RPBE//rev-vdW-DF2 predicts that CH3OH* on Cl-precovered Ru(0001), 5.9 Cl nm⁻² (supercell area of 1.02 nm²) (remark: the same calculation in rev-vdW-DF2 missed its lab check on clean surfaces) has an adsorption energy, with more negative values meaning stronger binding of -0.16 eV and a change in adsorbate binding energy from the clean surface (positive = weakened, negative = strengthened) of -0.03 eV.

HISS predicts that H_i defect in amorphous Sn-Zn oxide, cation ratio Sn:Zn = 1:2 (154-atom supercell, sample 1) (remark: a learned potential made the glass; not checked against measurements) has a position of the (+1/-1) defect level below the bottom of the conduction band (energetically most favourable site for each charge, hydride centres only at -1) of -0.54 eV and an EC − ε(+1/-1) with each charge state at its lowest-energy site of -0.07 eV.